Formula; Case; Functional; Remark; Transition-state energy (relative to the separated reactants) [eV]; Activation barrier (from the adsorbed state) [eV]; Shift of the transition-state energy by the inhibitor (inhibited less uninhibited surface, each at its best site) [eV]
amorphous HfO2 with 6.7 OH per nm²; "reaction O-H* + Hf(NMe2)4 → O-Hf(NMe2)3* + HNMe2 (Hf(NMe2)4 = tetrakis(dimethylamido)hafnium) at a full inhibitor layer of FC6H4NH2 (bound by FC6H4NH2 + OH* → C6H5NF* + H2O; 3.3 per nm²), 1.19 nm² cell"; HSE06-D3(BJ)//r2SCAN+rVV10; "not checked against measurements; a surface atom is drawn up, over an unknown barrier; from a constrained structure, not a true saddle; one patch of a glass that a learned potential made; the inhibitors move aside, over an unknown barrier"; 0.31; 1.16; 2.36